First-principles data

DFT (r2SCAN) run on FePdSb6 (C2/m), neutral V(Fe), Fe-rich chemical potentials finished: formation enthalpy = 1.8 eV
RPBE run on Sr4Hg3Sb (100) surface (I4/mmm) (remark: relaxed again to a volume 8% larger than its try's) finished: RPBE adsorption energy of H = -0.26 eV, RPBE adsorption energy of S = -1.97 eV, RPBE adsorption energy difference E_ads(H) − E_ads(S) = 1.71 eV
DFT (r2SCAN) run on BaGaGe (P-6m2) finished: E_f = -0.6 eV atom⁻¹
r2SCAN+rVV10 run on La2PbTe (P4/mmm) finished: magnetization M = 0.0 Bohr magnetons per atom